{"formula": "Sc2Pd2Ag", "sg": "C2/c", "xc": "DFT (r2SCAN)", "reflectance (450 nm) [%]": 40, "reflectance (550 nm) [%]": 44, "reflectance (633 nm) [%]": 50, "reflectance (650 nm) [%]": 52}
{"formula": "TaVGe4", "sg": "C2/m", "xc": "DFT (r2SCAN)", "reflectance (450 nm) [%]": 54, "reflectance (550 nm) [%]": 54, "reflectance (633 nm) [%]": 52, "reflectance (650 nm) [%]": 53}
{"formula": "Pd3CuAl", "sg": "Cmcm, no. 63", "xc": "DFT (r2SCAN)", "reflectance (450 nm) [%]": 53, "reflectance (550 nm) [%]": 58, "reflectance (633 nm) [%]": 61, "reflectance (650 nm) [%]": 62}
{"formula": "Sr2RhIr3Sn4", "sg": "P-4m2, no. 115", "xc": "DFT (r2SCAN)", "reflectance (450 nm) [%]": 49, "reflectance (550 nm) [%]": 55, "reflectance (633 nm) [%]": 59, "reflectance (650 nm) [%]": 61}
{"formula": "NbNiCuZn", "sg": "P4mm, no. 99", "xc": "DFT (r2SCAN)", "reflectance (450 nm) [%]": 43, "reflectance (550 nm) [%]": 50, "reflectance (633 nm) [%]": 61, "reflectance (650 nm) [%]": 62}
{"formula": "MgZr4Pd", "sg": "P4/mmm, no. 123", "xc": "DFT (r2SCAN)", "reflectance (450 nm) [%]": 59, "reflectance (550 nm) [%]": 60, "reflectance (633 nm) [%]": 63, "reflectance (650 nm) [%]": 63}
{"formula": "CsCl-type DySb", "xc": "r2SCAN+rVV10", "reflectance (450 nm) [%]": 43, "reflectance (550 nm) [%]": 39, "reflectance (633 nm) [%]": 27, "reflectance (650 nm) [%]": 26}
{"formula": "Ta6PtIn", "sg": "Pm-3, no. 200", "xc": "DFT (r2SCAN)", "reflectance (450 nm) [%]": 56, "reflectance (550 nm) [%]": 63, "reflectance (633 nm) [%]": 63, "reflectance (650 nm) [%]": 63}
{"formula": "Ta3MoCr8", "sg": "P3m1, no. 156", "xc": "DFT (r2SCAN)", "reflectance (450 nm) [%]": 64, "reflectance (550 nm) [%]": 61, "reflectance (633 nm) [%]": 60, "reflectance (650 nm) [%]": 60}
{"formula": "VCr2Ru", "sg": "F-43m", "xc": "DFT (r2SCAN)", "reflectance (450 nm) [%]": 59, "reflectance (550 nm) [%]": 60, "reflectance (633 nm) [%]": 62, "reflectance (650 nm) [%]": 62}
{"formula": "CaZn", "sg": "Pnma, no. 62", "xc": "DFT (r2SCAN)", "reflectance (450 nm) [%]": 67, "reflectance (550 nm) [%]": 73, "reflectance (633 nm) [%]": 74, "reflectance (650 nm) [%]": 75}
{"formula": "LaNiRhSnP", "sg": "P4/nmm, no. 129", "xc": "DFT (r2SCAN)", "reflectance (450 nm) [%]": 42, "reflectance (550 nm) [%]": 49, "reflectance (633 nm) [%]": 50, "reflectance (650 nm) [%]": 50}
{"formula": "Ni12CuB5", "sg": "Immm, no. 71", "xc": "DFT (r2SCAN)", "reflectance (450 nm) [%]": 58, "reflectance (550 nm) [%]": 62, "reflectance (633 nm) [%]": 64, "reflectance (650 nm) [%]": 65}
{"formula": "La3Ni2Ge4", "sg": "C2/m, no. 12", "xc": "DFT (r2SCAN)", "reflectance (450 nm) [%]": 44, "reflectance (550 nm) [%]": 42, "reflectance (633 nm) [%]": 40, "reflectance (650 nm) [%]": 40}
{"formula": "ErV2Ga4", "sg": "I4/mmm, no. 139", "xc": "DFT (r2SCAN)", "reflectance (450 nm) [%]": 54, "reflectance (550 nm) [%]": 53, "reflectance (633 nm) [%]": 51, "reflectance (650 nm) [%]": 50}
{"formula": "BaMgAg", "sg": "P-62m, no. 189", "xc": "DFT (r2SCAN)", "reflectance (450 nm) [%]": 50, "reflectance (550 nm) [%]": 63, "reflectance (633 nm) [%]": 67, "reflectance (650 nm) [%]": 67}
{"formula": "La2Ni4Sn3Ge", "sg": "P-4m2, no. 115", "xc": "DFT (r2SCAN)", "reflectance (450 nm) [%]": 40, "reflectance (550 nm) [%]": 43, "reflectance (633 nm) [%]": 49, "reflectance (650 nm) [%]": 49}
{"formula": "Ta3Mn", "sg": "P4/mmm, no. 123", "xc": "DFT (r2SCAN)", "reflectance (450 nm) [%]": 54, "reflectance (550 nm) [%]": 55, "reflectance (633 nm) [%]": 57, "reflectance (650 nm) [%]": 58}
{"formula": "Pd2Pt7CuSb2", "sg": "Cmmm, no. 65", "xc": "DFT (r2SCAN)", "reflectance (450 nm) [%]": 62, "reflectance (550 nm) [%]": 63, "reflectance (633 nm) [%]": 64, "reflectance (650 nm) [%]": 64}
{"formula": "W2Ru5GaB2", "sg": "P4/mbm, no. 127", "xc": "DFT (r2SCAN)", "reflectance (450 nm) [%]": 52, "reflectance (550 nm) [%]": 53, "reflectance (633 nm) [%]": 56, "reflectance (650 nm) [%]": 57}
{"formula": "MgAu4Zn2", "sg": "I4/mmm, no. 139", "xc": "DFT (r2SCAN)", "reflectance (450 nm) [%]": 72, "reflectance (550 nm) [%]": 80, "reflectance (633 nm) [%]": 81, "reflectance (650 nm) [%]": 81}
{"formula": "Cu4AlS4", "sg": "I-42m, no. 121", "xc": "DFT (r2SCAN)", "reflectance (450 nm) [%]": 23, "reflectance (550 nm) [%]": 18, "reflectance (633 nm) [%]": 13, "reflectance (650 nm) [%]": 12}
{"formula": "MgHf6In", "sg": "P4/mmm", "xc": "DFT (r2SCAN)", "reflectance (450 nm) [%]": 51, "reflectance (550 nm) [%]": 59, "reflectance (633 nm) [%]": 58, "reflectance (650 nm) [%]": 59}
{"formula": "TiRhPtCu", "sg": "F-43m, no. 216", "xc": "DFT (r2SCAN)", "reflectance (450 nm) [%]": 58, "reflectance (550 nm) [%]": 55, "reflectance (633 nm) [%]": 46, "reflectance (650 nm) [%]": 47}